crystal & space group & case & theory & remark & result \\
\hline
ordered Ba$_{0.5}$Sr$_{0.5}$Hf$_{0.5}$Ti$_{0.5}$O$_3$ & Pmmm, No. 47 & uniaxial [001] strain of -3%, laterally clamped & AM05+U & - & total energy per atom referenced to zero strain 13.08 meV atom⁻¹; stress along the uniaxial loading direction (positive for tension) -10.40 GPa \\
Na$_2$Be$_3$S$_4$ & P-6m2, No. 187 & -1.2% isotropic strain within the (0001) plane & GGA-PBE & - & total energy per atom referenced to zero strain 2.462 meV atom⁻¹; mean in-plane stress σ$_∥$ (positive = tensile) -1.733 GPa \\
Ag$_2$PbO$_2$ & C2/c, No. 15 & under biaxial strain of -4.5% in the (001) plane, other dimensions fixed & GGA-PBE & - & total energy per atom referenced to zero strain 24.19 meV atom⁻¹; mean in-plane stress σ$_∥$ (positive = tensile) -4.851 GPa \\
BaSrTi2O6 & I4mm & -1% biaxial strain in the (100) plane & PET-OMat-S (machine-learned potential) & - & total energy per atom referenced to zero strain 2.007 meV atom⁻¹; mean in-plane stress σ$_∥$ (positive = tensile) -2.521 GPa \\
Pb$_2$TiSnO$_6$ & Amm2, No. 38 & strained +1.2% in shear between [010] and [001] & SevenNet-0 (machine-learned potential) & - & total energy per atom referenced to zero strain 0.314 meV atom⁻¹; shear stress 0.595 GPa \\
ZrO2 & P42/nmc & +1.5% uniaxial strain along [001] & rigid-ion Morse (force field) & doubtful: this method may have relaxed the cell to another structure than the given one & total energy per atom referenced to zero strain 4.825 meV atom⁻¹; stress along the uniaxial loading direction (positive for tension) 9.311 GPa \\
ordered Al$_{0.5}$InGa$_{0.5}$O$_3$ & R3, No. 146 & under biaxial strain of -4.5% in the (0001) plane, other dimensions fixed & MACE-MPA-0 (machine-learned potential) & - & total energy per atom referenced to zero strain 74.40 meV atom⁻¹; mean in-plane stress σ$_∥$ (positive = tensile) -26.24 GPa \\
LiSbTe$_2$ & R-3m, No. 166 & -1% isotropic strain within the (0001) plane & GGA-PBE & - & total energy per atom referenced to zero strain 1.248 meV atom⁻¹; mean in-plane stress σ$_∥$ (positive = tensile) -0.702 GPa \\